At the DFT-LDA level, an ultrathin sheet of SnCu$_2$Cl$_6$ (R$\bar{3}$) (1-layer slab) shows a theoretical minimum direct band gap of 0.959 eV.
At the optB88-vdW level, Ta$_2$Si$_3$C$_5$ (Cm) shows an average DOS within approximately ±0.4 eV of the Fermi level of 0.370 states/eV per atom.
At the r²SCAN level, Bi substituting for Sb (6-fold site) in Sb4Te3 (R-3m) (1 in 28) shows an a-axis lattice constant of 4.325 Å, a c of 43.39 Å, a mean dopant-site bond length (CN = 6) of 3.150 Å and a volume change per atom of 0.360 %.
At the r2SCAN+SOC level, the (10$\bar{1}$0) surface plane of Hf$_3$C$_2$N (P$\bar{3}$m1) (t$_{film}$ = 5.6 Å) shows a work function of 4.35 eV.
At the SOGGA level, a mercury dopant on an indium site in Pb$_3$InZr$_5$ (P6$_3$/mcm) (1 of 4 replaced) shows a substitutional energy of -0.02 eV.
According to r2SCAN+SOC, Ag substituting for Au in CoAuSn6 (R-3) (1 in 4) (remark: doubtful: it includes the strain energy of another functional's geometry) has a substitutional energy of 0.63 eV.
According to HSEsol+SOC, the (100) surface plane of RbCsBr$_2$F$_2$ (I4mm) (t$_{film}$ = 8.3 Å) (remark: doubtful: it includes the strain energy of another functional's geometry) has a surface formation energy of 0.21 J/m^2.
At the MS-PBEl level, Cu$_3$AgCo$_3$ (R3m) shows an average DOS within approximately ±0.2 eV of the Fermi level of 0.605 states/eV per atom, a spin polarization near E$_F$ of -50.96 % and a max. atomic spin moment m$_s$ of 1.808 μB.
According to GGA-PBEsol, the (110) surface plane of MnW$_2$Ti (F$\bar{4}$3m) (t$_{film}$ = 10.8 Å) has a surface formation energy of 3.15 J/m^2.
At the r²SCAN level, the (100) surface of Ca2Ni2Ge (C2/c) (8.9 Å film) shows a work function of 2.83 eV.
At the HSE level, a neutral arsenic antisite on the gallium site (site 5 of 5) in AlGa$_5$N$_5$As (Cm) (36-atom host supercell, chemical potentials taken from the elemental phases) (remark: doubtful: it includes the strain energy of another functional's geometry) shows an E$_{form}$ of 2.84 eV.
According to HSE, a zinc dopant on a thallium site (site 1 of 2) in Tl$_2$NaKO$_2$ (Cm) (1 of 12 replaced) (remark: doubtful) has a total spin moment m$_s$ of the cell of 0.500 μB and a max. atomic spin moment m$_s$ of 0.024 μB.